According to r²SCAN, Y$_{3}$MgNi$_{14}$ [R3m] has a C$_{11}$ of 242 GPa, a C$_{12}$ of 115 GPa, a C$_{13}$ of 94.4 GPa, a C$_{33}$ of 273 GPa, a C$_{44}$ of 67.1 GPa and a C$_{14}$ of 9.6 GPa.
According to r²SCAN, La$_{2}$NiIr$_{3}$Sb$_{4}$ [P-4m2] has a DOS(E$_{F}$) (with SOC) of 0.67 per eV per atom.
According to r²SCAN, La2Ir3PtSi4 [P-4m2] has a Re ε$_{r}$ at 633 nm wavelength of -4.4 and an ε″(633 nm) of 13.
At the r²SCAN level, K$_{8}$Na$_{3}$Tl$_{13}$ [R-3m] shows a C$_{11}$ of 28.2 GPa, a C$_{12}$ of 9.9 GPa, a C$_{13}$ of 9.9 GPa, a C$_{33}$ of 33.0 GPa, a C$_{44}$ of 11.0 GPa and a C$_{14}$ of 1.8 GPa.
According to r²SCAN, Ba$_{3}$Ga$_{2}$Sn$_{4}$ [C2/m] has a Ba 5p electron count per atom (filled states) of 6.0, a Ba 5p-band center vs. E$_{F}$ (occupied states) of -13.94 eV, a Ga 4s electron count per atom (filled states) of 1.3, a Ga 4s-band center vs. E$_{F}$ (occupied states) of -6.22 eV, a Ga 4p electron count per atom (filled states) of 2.5 and a Ga 4p-band center vs. E$_{F}$ (occupied states) of -2.60 eV.
According to r2SCAN+U, Rb3BaNi2F9 [P-3m1] has an in-plane electron effective mass m*$_{ab}$ of 15 m_0 and an electron effective mass m$_{e}$* along the c direction of 31 m_0.
At the r2SCAN with spin–orbit coupling level, Fe$_{3}$Pt$_{13}$ [Amm2] shows a MAE per unit volume of 1.45 MJ/m³, an anisotropy energy E$_{ani}$ of 0.72 meV per magnetic atom, a magnetocrystalline anisotropy field μ₀H_A of 4.9 T, a magnetic hardness parameter κ of 1.81, a BH_max limit of 111 kJ/m³ and a μ₀M_spin of 0.75 T.
At the r²SCAN level, CuSeS [P213] shows a DOS at the Fermi level of 0.53 per eV per atom.
According to r²SCAN, La$_{3}$HfN$_{4}$ [Cmmm] has an average volume per atom of 16.4 A^3/atom.
At the r2SCAN+U level, Cr$_{2}$(PO$_{4}$)Br [P2$_{1}$/c] shows an elastic shear modulus of 36.8 GPa, a Young's modulus (Y) of 93.8 GPa, a negative ratio of transverse to axial strain of 0.27, a ρ$_{calc}$ of 3.99 g/cc, a bulk modulus B of 65.2 GPa and an A^U of 1.8.
At the r²SCAN level, K$_{2}$Cd(SeO$_{3}$)$_{2}$ [R-3m] shows a K 3p electron count per atom (filled states) of 6.0, a VBM-referenced center of mass of the occupied K 3p partial DOS of -11.74 eV, a Cd 4d electron count per atom (filled states) of 9.9, a VBM-referenced center of mass of the occupied Cd 4d partial DOS of -6.20 eV, a Se 4p electron count per atom (filled states) of 2.2 and a VBM-referenced center of mass of the occupied Se 4p partial DOS of -4.54 eV.
At the r²SCAN level, Mg$_{2}$CoCr$_{3}$S$_{8}$ [R-3m] shows an elastic shear modulus of 37.2 GPa, a Young's modulus (Y) of 98.2 GPa, a negative ratio of transverse to axial strain of 0.32, a ρ$_{calc}$ of 3.37 g/cc, a bulk modulus B of 91.3 GPa and an A^U of 0.71.
According to r²SCAN, Nb$_{2}$InB [R-3m] has a partial DOS of Nb 4d states at E$_{F}$ per eV and Nb atom of 0.38, a partial DOS of In 5s states at E$_{F}$ per eV and In atom of 0.005, a partial DOS of In 5p states at E$_{F}$ per eV and In atom of 0.087 and a partial DOS of B 2p states at E$_{F}$ per eV and B atom of 0.034.
At the r²SCAN level, YCu$_{4}$In$_{8}$ [I4/mmm] shows an absorptive part of the interband relative permittivity at 3 eV of 11 and an absorptive part of the interband relative permittivity at 5 eV of 4.8.
According to r²SCAN, TiW [I4/mmm] has a resistivity–mean free path product along the worst axis of 12.2 ×10⁻¹⁶ Ω m².
According to r2SCAN+rVV10, MgInBi [F-43m] has a 400–700 nm absorption cross section per volume of a sphere in water in the small-particle limit of 13 μm²/μm³ and a 700–1350 nm absorption cross section per volume of a sphere in water in the small-particle limit of 1.6 μm²/μm³.